MACE-MPA-0 (machine-learned potential) gives orthorhombic ZnLi2GeO4 in Pmn2_1, no. 31 a volume of 11.3 Å³ per atom.

HSE06 predicts that hexagonal Y3NaSiS7 in P6_3, no. 173 has a lattice constant a of 9.934 Å and a lattice constant c of 5.688 Å. Experimentally, it has a = 9.766, c = 5.706 Å (hexagonal, single crystal).

r²SCAN predicts that rhombohedral Cu2V6TiTa3 in R3m, no. 160 has a density of states within about 0.4 eV of the Fermi level of 1.102 states/eV per atom and an energy of mixing from Ti2V3Cu and Ta2V3Cu in the R-3m structure of 2.563 meV/atom.

HSE06+D3(BJ) gives a two-dimensional crystal of monoclinic V2TiSe6 in C2/m, no. 12 (N = 2 layers) a work function of 5.86 eV.

PBEsol predicts that phosphorus replacing selenium (PSe) in tetragonal TaNa2RbSe4 in I-42m, no. 121 (substitution level 1/16) (remark: doubtful: the cells may differ in a second way, such as a distortion that only some of them made, so their differences needn't come from the stated change) has a change in volume per atom of -5.974 %.

PBEsol gives the (100) surface of BaFe2Se4 in I4/m (3.8 Å film) a net magnetic moment of 0.80 μB per atom.

PBEsol predicts that rhombohedral TlKCl2 in R3m, no. 160 has a bulk modulus of 20 GPa.

r²SCAN gives a (101) slab of tetragonal Al4PtGe in P4/mmm, no. 123 (film 13.8 angstroms in thickness) a density of states within about 0.2 eV of the Fermi level of 0.170 states/eV per atom.